Crystal; Space group; Case; Theory; Remark; Calculated band gap [eV]
Zn₂SnGeAs₄; Pc; 2:2 superlattice; r2SCAN; doubtful: a label or description may not fit the structure that was computed; 0.28